Calculated properties

Task: estimate the PBE0-D3(BJ)/SMD//B3LYP-D4 with no outer waters result for the aqueous conversion of [TiF3(OH)(H2O)2]⁻ (octahedral, doublet) to [TiF3(OH)(H2O)]⁻ (trigonal bipyramidal, doublet) (stoichiometry completed with H₂O(l)) (remark: not checked against measurements).
Answer: standard Gibbs energy change at 25 °C 0.4 kJ/mol

Task: estimate the rev-vdW-DF2 result for the band of the O-H stretch of hydrogen-bonded OH bonded to Ti (the higher in wavenumber of 2 such; one mode per cell) on hydroxylated anatase TiO2(001) with 4.7 terminal OH groups per nm² (simulation cell of 1.3 nm²) (remark: such values missed their lab check in r2SCAN+rVV10; the real surface's full reconstruction is left out).
Answer: harmonic wavenumber 2925 cm-1

Q: What does r2SCAN give for TiN (Fm-3m) ((111)[11-2] shear loading, all other σij = 0)?
A: The lowest phonon frequency (over a small supercell's wavevectors without the translations, negative if imaginary, at 14% shear strain) is 1.94 THz.

Q: What does r2SCAN give for wurtzite AlN with Y on 8.33% of the cation sites ((0001) film at +1% biaxial strain, one quasi-random Al44Y4N48 cell, uniform polarization reversal through the layered hexagonal structure) (remark: the same calculation in r2SCAN+rVV10 missed its lab check; real films switch at far lower fields)?
A: The intrinsic coercive field from the path's steepest slope (forward) is 31.4 MV/cm and the intrinsic coercive field from the path's steepest slope (backward) is 31.3 MV/cm.

Task: estimate the LAK ΔSCF on r2SCAN geometries result for an O atom (bonded to 2 Zr at 2.13 to 2.31 Å and 2 Hf at 2.17 to 2.30 Å; 3.5 Å from the defect's centre; 4.1 Å into the orthorhombic Hf0.5Zr0.5O2 from the electrode's outer plane that the polarization points away from) at interstitial H (1.5 Å into the orthorhombic Hf0.5Zr0.5O2 from the electrode's outer plane that the polarization points away from) in a stack of orthorhombic Hf0.5Zr0.5O2 between W(001) electrodes (remark: atoms' shifts narrowly missed their lab check; one small model of the interface; the shift's zero is unsure by a few tenths of an eV).
Answer: core-level O 1s binding-energy shift (relative to the mean line 3 to 5.5 Å from the metal in the orthorhombic Hf0.5Zr0.5O2 without the defect) -0.11 eV

Task: estimate the result of a collision-limit estimate on CCSD(T)//PBE0-D3(BJ) for the gas-phase reaction Zr(NH2)(OMe)3 → Zr(NH2)(OMe)2 + OMe (remark: not checked against measurements).
Answer: log10 of an upper bound on the high-pressure rate constant in s⁻¹ (200 °C) -33.5, log10 of an upper bound on the high-pressure rate constant in s⁻¹ (300 °C) -24.4 and log10 of an upper bound on the high-pressure rate constant in s⁻¹ (400 °C) -17.9

Task: estimate the r2SCAN ΔSCF on r2SCAN+rVV10 geometries result for a Si atom (in CH3Cl2Si; bonded to C and 2 Cl, and to O of the surface) of reacted SiMeCl3 (split into CH3Cl2Si (on Hf and O) and Cl (on Hf)) on HfO2(-111) (monoclinic, clean surface) (areal coverage of 0.76 per square nanometer) (remark: not checked against measurements; other products may be lower).
Answer: core-level Si 2p3/2 binding-energy shift (relative to Si bonded to C and 3 Cl in gaseous SiMeCl3) -0.89 eV, initial-state part of the Si 2p3/2 shift (relative to Si bonded to C and 3 Cl in gaseous SiMeCl3) 0.17 eV and final-state (screening) part of the Si 2p3/2 shift (relative to Si bonded to C and 3 Cl in gaseous SiMeCl3) -1.06 eV

Task: estimate the r2SCAN+rVV10 result for the etch step H(g) → H (on the site's neighbour Si), with none of the surface's bonds parted (the first reaction of H• near the Ge-Si back bond of (*Si)GeH2(OH)) on Si(111), with one H on each top Si atom (1.15 nm² cell) (remark: not checked against measurements).
Answer: adsorption energy before reaction (negative if bound) -0.09 eV and reaction energy (from the separated reactants to the product) -0.69 eV

Q: What does dielectric-dependent range-separated hybrid r2SCAN give for Pt adatom on freestanding monolayer 1T-HfSe2 (remark: depends on the cell's size; a charge is only barely stable; such values missed their lab check)?
A: The transition level above valence band (+2/+1) is 0.04 eV, the transition level below conduction band (+2/+1) is 2.02 eV, the transition level relative to the vacuum level (+2/+1) is -6.46 eV, the transition level above valence band (-1/-2) is 2.03 eV, the transition level below conduction band (-1/-2) is 0.02 eV and the transition level relative to the vacuum level (-1/-2) is -4.46 eV.

Task: estimate the HSE06 (partly with r2SCAN force constants) + T-matrix and Boltzmann transport result for substitutional K on the C site (KC) in 4H-SiC (4H polytype, hexagonal carbon site, q = +1, 2 unpaired spins, without phonon-carrier scattering, defect density 1e20 cm⁻³) (remark: the same calculation in r2SCAN missed its lab check on dopants that give free carriers; the defect's scattering is probably a little low; leaves out scattering by the defect's spin or reorientation; from a small supercell, whose images affect the defect strongly).
Answer: mean phonon-defect scattering rate from the force-constant change alone (2 THz) 0.43 ns⁻¹, mean phonon-defect scattering rate from the force-constant change alone (3 THz) 2.9 ns⁻¹, mean phonon-defect scattering rate from the force-constant change alone (4 THz) 15 ns⁻¹, mean phonon-defect scattering rate from the force-constant change alone (6 THz) 330 ns⁻¹, mean phonon-defect scattering rate from the force-constant change alone (8 THz) 120 ns⁻¹ and mean phonon-defect scattering rate from the force-constant change alone (12 THz) 150 ns⁻¹

Q: What does harmonic transition-state theory on r2SCAN+rVV10//rev-vdW-DF2 give for the reaction HCO* → CH* + O* on Rh(100) (remark: the same calculation in rev-vdW-DF2 missed its lab check on barriers)?
A: The log10 of the forward rate constant in s⁻¹ (200 °C) is 1.7, the log10 of the forward rate constant in s⁻¹ (300 °C) is 3.7, the log10 of the forward rate constant in s⁻¹ (400 °C) is 5.1 and the log10 of the backward rate constant in s⁻¹ (300 °C, per site at unit coverages) is -0.1.

Task: estimate the r2SCAN result for diffusion of the interstitial H along the Σ11 (113)[1-10] symmetric tilt grain boundary in L12 Al3Sc (remark: not checked against measurements).
Answer: segregation energy from the same defect in bulk Al3Sc (negative if bound) -0.81 eV